First-principles data

formula & space group & system & theory & remark & result \\
\hline
CsKUBr$_6$ & F$\bar{4}$3m, cubic & - & DFT-PBEsol & - & average volume per atom 35.8 Å³ per atom \\
ThSiSe & I4/mmm, tetragonal & Sb$_{\mathrm{Si}}$ center, 1 in every 10 substituted & r²SCAN+rVV10 & doubtful & substitutional energy -0.64 eV \\
Rh$_4$CuAl$_5$ & P4/mmm, tetragonal & - & SevenNet-0 (machine-learned potential) & - & average volume per atom 13.5 Å³ per atom \\
CaPdAlSi2 & I-4m2 & neutral Pd vacancy, 45-atom cell & SCAN+rVV10 & - & density of states within about 0.4 eV of the Fermi energy 0.208 states/eV per atom \\